Formula & Symmetry & Case & Method & Remark & Result \\
\hline
Al$_{3}$Cu$_{7}$Ag$_{2}$ & Imm2, No. 44 & neutral Al monovacancy ($\mathrm{V_{Al}}$) (next to 2 Ag and 10 Cu), 36-atom simulation cell & DFT (PBEsol) & - & density of states within about 0.4 eV of the Fermi level 0.302 states/eV per atom \\
Ni$_{2}$VSi$_{3}$ & R3m, No. 160 & neutral Ni monovacancy ($\mathrm{v_{Ni}}$) (next to 5 Si and 3 V), 24-atom simulation cell & OFR2 & - & density of states within about 0.4 eV of the Fermi level 0.514 states/eV per atom \\
Sn$_{3}$Co$_{2}$Y$_{3}$ & P-1, No. 2 & Bi incorporated on the Sn sublattice ($\mathrm{Bi_{Sn}}$) (3-fold site), site fraction 1/12 & AM05 & - & density of states within about 0.4 eV of the Fermi level 0.712 states/eV per atom \\
Sc2SeS & R3m & neutral C interstitial, 52-atom cell & r2SCAN meta-GGA & doubtful: the average over energy may be far from the value at the Fermi level itself, and can even change the other way & density of states within about 0.4 eV of the Fermi level 0.314 states/eV per atom \\
Ag$_{7}$MgBa$_{2}$ & P-4m2, No. 115 & - & DFT (PBEsol) & - & density of states within about 0.4 eV of the Fermi level 0.396 states/eV per atom \\
CoRh & P3m1, No. 156 & - & DFT-LDA & - & density of states within about 0.4 eV of the Fermi level 1.362 states/eV per atom; spin polarisation near the Fermi level -10.55 %; largest spin moment on one atom 1.786 μB \\
Ni$_{5}$Pd$_{3}$Ge$_{4}$ & Pm, No. 6 & neutral Ni monovacancy ($\mathrm{V_{Ni}}$) (next to 5 Ge, 4 Ni and 4 Pd), 24-atom simulation cell & r2SCAN meta-GGA & - & density of states within about 0.4 eV of the Fermi level 0.489 states/eV per atom \\
Au$_{2}$Pd$_{3}$Sr & P6/mmm, No. 191 & neutral Au antisite on the Pd site ($\mathrm{Au_{Pd}}$), 36-atom simulation cell & DFT (PBEsol) & - & density of states within about 0.4 eV of the Fermi level 0.547 states/eV per atom \\
La6In2C & Fm-3m & neutral In interstitial, 36-atom cell & HSE06 hybrid DFT & - & density of states within about 0.4 eV of the Fermi level 0.700 states/eV per atom \\
TaMgN$_{2}$ & I4$_{1}$/amd, No. 141 & - & DFT (PBEsol) & - & density of states within about 0.4 eV of the Fermi level 0.203 states/eV per atom \\
AuRh$_{2}$Sc$_{5}$ & Fmmm, No. 69 & - & optB88-vdW & - & density of states within about 0.4 eV of the Fermi level 0.976 states/eV per atom \\
Ga$_{2}$PdCa$_{5}$ & Fmmm, No. 69 & In incorporated on the Ga sublattice ($\mathrm{In_{Ga}}$), site fraction 1/8 & DFT (PBEsol) & - & density of states within about 0.4 eV of the Fermi level 0.774 states/eV per atom \\
Y$_{8}$CTe$_{3}$S$_{3}$ & R-3m, No. 166 & neutral Y monovacancy ($\mathrm{V_{Y}}$) (3-fold site), 30-atom simulation cell & GAM & - & density of states within about 0.4 eV of the Fermi level 0.530 states/eV per atom \\
ZnY$_{3}$N & Pnma, No. 62 & Ga incorporated on the Zn sublattice ($\mathrm{Ga_{Zn}}$), site fraction 1/8 & HSE06 hybrid DFT & doubtful: the average over energy may be far from the value at the Fermi level itself, and can even change the other way & density of states within about 0.4 eV of the Fermi level 0.241 states/eV per atom \\
Zr4AuIn3 & P4/mmm & Ta substituting for Zr (next to 8 In and 4 Zr), 1 in 16 & rev-vdW-DF2 & - & density of states within about 0.4 eV of the Fermi level 0.670 states/eV per atom \\
SnAl$_{3}$Sr$_{2}$ & R-3m, No. 166 & Tl incorporated on the Al sublattice ($\mathrm{Tl_{Al}}$), site fraction 1/12 & SCAN & - & density of states within about 0.4 eV of the Fermi level 0.398 states/eV per atom \\